DFT results

tetragonal U2Ir2In in No. 127, (100) slab, 3.8 Å slab / PBEsol / mean distance to the nearest neighbour: 2.637 Å / distance between the film's outermost nuclei: 2.215 Å / shortest distance between two atoms: 2.627 Å